Simulation summary

- Mo2Nb6Ta (100) (C2/m), 9.7 Å thick: r2SCAN+SOC calculated band gap 0.00 eV
- Ga4MnPt3Y2 (P-4m2), neutral v_Ga (site 1 of 3), 30-atom supercell: PBEsol+DMFT largest lasting moment of a d shell in the paramagnet 3.246 μB, largest instantaneous moment of a d shell 3.465 μB
- MnNb6Rh (Pm-3), neutral Mn_Nb, 32-atom supercell, referenced to the pure elements: GGA-PBEsol (remark: doubtful) formation energy 0.43 eV
- Hf4TiZn5 (101) (P4/mmm), 12.6 Å thick: BEEF-vdW (remark: doubtful: it includes the strain energy of another functional's geometry) surface energy 1.97 J/m²
- Co2Fe8Si (100) (C2/m), 6.9 Å thick: r2SCAN meta-GGA calculated band gap 0.00 eV
- Al3CuHf3Ir2 (P31m), Au_Ir, 1 out of 6: BEEF-vdW density of states within about 0.4 eV of the Fermi level 0.349 states/eV per atom
- Y3CoTe (P21/m), (110) surface, 10.4 Å film: SG4 (remark: doubtful: it includes the strain energy of another functional's geometry) surface energy 1.26 J/m²
- MnPd14Cu (P4/mmm), neutral Pd vacancy (site 3 of 5), 32-atom cell: MS0 density of states within about 0.4 eV of the Fermi level 1.095 states/eV per atom, spin polarisation near the Fermi level -14.27 %, net spin moment of the cell 17.39 μB, largest spin moment on one atom 4.169 μB
- SnTiV2 (P4_2/mmc), neutral vanadium on the titanium site, 32-atom supercell, referenced to the pure elements: GGA-PBEsol formation energy 0.17 eV
- α-tellurium dioxide (101), 8.1 Å thick: r2SCAN meta-GGA ionization energy 6.29 eV
- AgHgRbSe2 (010) (C2/m), 8.8 Å thick: HSEsol ionization energy 4.75 eV
- L12 Ir3Ta, Cd_Ta, 1 out of 8: GGA-PBEsol density of states within about 0.4 eV of the Fermi level 0.534 states/eV per atom
- Au3PdZr2 (P4mm), neutral B_i, 24-atom supercell: HSE12s density of states within about 0.4 eV of the Fermi level 0.320 states/eV per atom
- Zr2ZnAl (I4/mmm), (100) surface, 8.6 Å film: r2SCAN meta-GGA mean distance to the nearest neighbour 2.880 Å, distance between the film's outermost nuclei 6.502 Å, shortest distance between two atoms 2.860 Å
- CrGaPt6 (P4/mmm), Zn_Ga, 1 out of 4: PBEsol+DMFT largest lasting moment of a d shell in the paramagnet 3.468 μB, largest instantaneous moment of a d shell 3.731 μB
- La2PSbY (Pmc2_1): GGA-PBEsol formation energy -1.15 eV per atom